Simulation summary

compound  space group  system  functional  remark  me* [mₑ]
SnZrHfS6  P3m1, No. 156  -  PBE  -  0.54
H12CuSnN2O6  P-1  +3% biaxial strain in the (100) plane, other dimensions held  MS2  -  3.92
CaLiHGeO4  P21, No. 4  on the lattice of LiCaHSiO4  rSCAN  -  0.49
SnMgS2  -  2D sheet, +2% uniaxial strain along a shortest lattice vector  PBE  -  0.29
PbGeSiN4  Pm, No. 6  -  LDA  -  0.25
YSc2InN4  I-4m2  -  r2SCAN+D3(BJ)  -  0.34
Mo3WSSe7  -  2D sheet, +2% biaxial strain in its plane  GFN1-xTB (tight binding)  -  0.55
W3MoO12  P4  -1% biaxial strain in the (001) plane  PW91+U  doubtful  0.29